Simulation summary

Compound & Space group & Case & Method & Remark & ¹¹⁹Sn isotropic hyperfine parameter [MHz] & Axial component b of the tin-119 hyperfine tensor (A∥ = A_iso + 2b) [MHz] \\
\hline
rutile SnO2 & P42/mnm & Al on Sn's site next to Sb on Sn's site, charge +1, spin 1/2, about C1 symmetry, nucleus: Sn with 6 O at 2.06 to 2.09 Å, 3.67 Å from the atom with the most spin & DD-PBE0 on HSE06 geometries & the isotropic part lacks core polarization & 21.4 & -0.42 \\